DFT results

r2SCAN run on LuWO4 (Cmmm, no. 65) (remark: without LO-TO splitting) finished: highest-frequency Γ mode without LO–TO splitting = 819 cm-1